First-principles data

* CaGe (Cmcm): r2SCAN meta-GGA shear elastic modulus 38 GPa, Young's modulus of elasticity 91 GPa
* Lu2CN (R-3m): r2SCAN meta-GGA r.m.s. velocity on the Fermi surface 5.05 10⁵ m/s, plasma frequency along the a axis 5.06 eV, Drude plasma frequency for E ∥ b 5.06 eV, c-axis plasma frequency 3.89 eV
* SbBr4 (Cmmm): r²SCAN+rVV10 E_f -0.48 eV atom⁻¹
* Ca3Bi2Sc3Se4(01-14) surface (P-3m1): r²SCAN+rVV10 E_surf 0.58 J/m^2
* LaBiFe2O6 (R3): r²SCAN+U D_calc 7.50 g cm⁻³
* AcZrNbO6 (Pna21): PBE0 net magnetic moment μ 0.00 μ_B/atom
* Sc4BeB3O2 (P-6m2): r2SCAN meta-GGA shear elastic modulus 136 GPa, Young's modulus of elasticity 322 GPa
* Ge3SiS8 (Cc): r²SCAN+rVV10 εs 6.2
* ZnBe2Te3 (Cmc21): r2SCAN meta-GGA net magnetic moment μ 0.00 μ_B/atom
* AlBP2 (I-42d): r2SCAN meta-GGA net magnetic moment μ 0.00 μ_B/atom
* Cu3AgBe2 (Imm2), spin-orbit: if heavy: isotropic Eliashberg theory in r²SCAN Tc from the isotropic Eliashberg equations using r2SCAN with any SOC correction applied 0.1 K
* Be3WN4 (Pmn21): r2SCAN meta-GGA bulk modulus B 192 GPa